Compound, Symmetry, Case, Functional, Volume [Å³ per atom]
YPSe4, P-1, under an applied pressure of 1 GPa, MACE-MPA-0+D3(BJ) (machine-learned potential), 24.6
BiCa2LiO, P4/mmm, -, MACE-MPA-0 (machine-learned potential), 20.7
Au4GaAl3, P4/mmm, -, MACE-MPA-0 (machine-learned potential), 17.0
GaSr2O4, I4/mmm, -, LAK, 14.0
AlIn5N6, Cmmm, -, HSE06 hybrid DFT, 11.9
PdCo2Mn, P4mm, under an applied pressure of 9 GPa, r2SCAN meta-GGA, 12.2
AgPdY2, P4/mmm, +1% (110) biaxial strain, PET-OMat-S (machine-learned potential), 23.2
W2Ti2C3, Imm2, -, PET-OMat-S (machine-learned potential), 11.4
ordered Cs0.2Rb0.2Li0.6I, Cm, -, DFT (PBEsol), 36.2
SnHfS4, P-3m1, -, rVV10, 23.2
C2BiSbO6, R3m, -, r2SCAN+rVV10, 13.0
HfAuIn, F-43m, -1% biaxial strain in the (001) plane, DFT (PBEsol), 21.6
GaNi2Cu2Zr, Imm2, -, PET-OMat-S (machine-learned potential), 13.5
ZnSrOTe, P6_3mc, +0.75% (10-10) biaxial strain, r2SCAN meta-GGA, 23.7
SnCdAg2S4, Pm, -, DFT-LDA, 23.3
Ga3ZrHf2, Cmmm, +0.75% (001) biaxial strain, r2SCAN meta-GGA, 18.4